Calculations on As₂HfSr (space group R-3m) (temperature: 300, grain: 50) with Boltzmann equation in PET-MAD, on a structure that the potential relaxed and DFT didn't yield a mean LTC in 50 nm grains at 300 K from Boltzmann transport calculations using a machine-learned force field of 2.95 W/(m·K).

With Boltzmann equation in PET-OMat, on a structure that the potential relaxed and DFT didn't, we obtain for Fe₃InO₆ (space group Ia-3) (temperature: 300, grain: 50) a mean LTC in 50 nm grains at 300 K from Boltzmann transport calculations using a machine-learned force field of 3.18 W/(m·K).

With Boltzmann equation in PET-OMat, on a structure that the potential relaxed and DFT didn't, we obtain for Cu₃O₅Pt₂ (space group P4₂/m) (temperature: 300, grain: 50) a mean LTC in 50 nm grains at 300 K from Boltzmann transport calculations using a machine-learned force field of 6.28 W/(m·K).

With Boltzmann equation in PET-MAD, on a structure that the potential relaxed and DFT didn't, we obtain for Mg₂P₂Ra (space group P-3m1) (temperature: 300, grain: 50) a mean LTC in 50 nm grains at 300 K from Boltzmann transport calculations using a machine-learned force field of 2.66 W/(m·K).

Calculations on Au₂NiO₄ (space group R-3m) (temperature: 300, grain: 50) with Boltzmann equation in PET-OMat, on a structure that the potential relaxed and DFT didn't yield a mean LTC in 50 nm grains at 300 K from Boltzmann transport calculations using a machine-learned force field of 2.50 W/(m·K).

With Boltzmann equation in PET-MAD, on a structure that the potential relaxed and DFT didn't, we obtain for Ag₂InO₄Tl (space group P-3m1) (temperature: 300, grain: 50) a mean LTC in 50 nm grains at 300 K from Boltzmann transport calculations using a machine-learned force field of 4.20 W/(m·K).

Calculations on MgW6O12 (space group R-3) (temperature: 300, grain: 50) with Boltzmann equation in PET-MAD, on a structure that the potential relaxed and DFT didn't yield a mean LTC in 50 nm grains at 300 K from Boltzmann transport calculations using a machine-learned force field of 4.49 W/(m·K).

With Boltzmann equation in PET-MAD, on a structure that the potential relaxed and DFT didn't, we obtain for Pt2TiO6 (space group Pbcn) (temperature: 300, grain: 50) a mean LTC in 50 nm grains at 300 K from Boltzmann transport calculations using a machine-learned force field of 8.84 W/(m·K).